Computed values

SnAuO4 in Cmmm by r2SCAN meta-GGA → shear modulus 66 GPa, Young's modulus 178 GPa
IrMnHf2 in P4/mmm by r2SCAN meta-GGA → shear modulus 96 GPa, Young's modulus 250 GPa
MoCu3AsSe3 in Pma2 by r2SCAN meta-GGA → formation energy -0.3 eV/atom
Cs2Sb2TeSe3 in P-1 by r²SCAN+rVV10 → calculated band gap 1.5 eV
CaMgSnTe3 in P3m1 by r²SCAN+rVV10 → density 5.19 g/cm³, energy above competing phases 51 meV/atom, cohesive energy 3.51 eV/atom
TaAlBa2O6 in Fm-3m by G₀W₀@r²SCAN → calculated excess of the least direct gap over the band gap by G0W0, before the exciton 0.00 eV
NiAgO2 in Cm by r²SCAN, with faces that a learned potential relaxed and DFT didn't → formation energy of a 5 nm particle, from slabs that a learned potential relaxed and DFT didn't -0.638 eV per atom
Mg32TeSe25S6 in P-6m2 by r2SCAN meta-GGA → formation energy -1.5 eV/atom
CaAs2O4 in P42/mbc by r2SCAN meta-GGA → bulk modulus 49 GPa
Zr4SrC3N2 in R-3m, (10-17) surface plane by r2SCAN meta-GGA → work function 2.2 eV
Bi3Sr4 in I-43d, face: (1 0 0) by r²SCAN+rVV10 (remark: with most of the surface rearranged) → mean surface energy of the equilibrium shape 0.64 J/m², flatness of the equilibrium shape 1, elongation of the equilibrium shape 1, sphericity of the equilibrium shape 0.98, formation energy of a 5 nm particle -0.917 eV per atom, share of the equilibrium shape on {100} 8 %
Zn3Hf in Pm-3m by r2SCAN meta-GGA → shear modulus 40 GPa, Young's modulus 108 GPa
NdLiSe2 in R-3m by r²SCAN+rVV10 → formation energy -1.9 eV/atom
IrNi2Re3 in Pmma by r2SCAN meta-GGA → bulk modulus 343 GPa
Al2MgGe2N4 in P-3m1, neutral Ge vacancy defect (Vac_Ge) by r2SCAN meta-GGA → change of the net moment by a vacancy 2 μB
WBaS4 in Pnma, (101) surface plane by r²SCAN+rVV10 (remark: perhaps lowered by a distortion) → surface energy 0.4 J/m2
FeSbSe in P21/c by r²SCAN+rVV10 → volume 18 Å³/atom
Be3Pt2Ni in P-3m1, (10-12) surface plane by r2SCAN meta-GGA → work function 5.3 eV
Mg2Sc6B8F in P-3m1 by r2SCAN meta-GGA → calculated band gap 0.0 eV
Ge3AsTe4 in R-3m by r²SCAN+D4 → calculated band gap 0.0 eV
TiGeSi in Cmcm, (130) surface plane by r2SCAN meta-GGA → surface energy 1.3 J/m2
TaCs4AsS3 in P2_1 by HSE06+D3 → calculated band gap 2.8 eV
BeSiN2 in Pbam by HSE06 with spin-orbit coupling where it matters, over all directions → electron effective mass 0.50 m_e
Zn17Cd18BaSe36 in I-42m by HSEsol → calculated band gap 1.8 eV